When an In atom (with a share of the trapped electrons; neighbours O at 2.15, 2.20 and 2.22 Å; nearest metal In at 2.85 Å; 2.95 Å from the defect) at interstitial H (charge -1; as a hydroxyl; nearest metals Ga at 2.7 Å, In at 2.8 Å, In at 2.8 Å, Zn at 2.9 Å and In at 2.9 Å) in amorphous InGaZnO4 is calculated with DFT-r2SCAN (remark: not checked against measurements; a learned potential made the glass; it may ionize in a larger cell; metals trap two of the electrons, and in HSE06 such forms are almost never as stable as charge +1; without the cell's charged background, about 0.2 eV higher per unit of positive charge; with the core hole its sign may differ), the In 1s BE shift (initial state only) vs. mean In BE of the defect-free film is -0.04 eV and the initial-state chemical shift of the In 1s XPS binding energy from the same atom's defect-free value is 0.15 eV.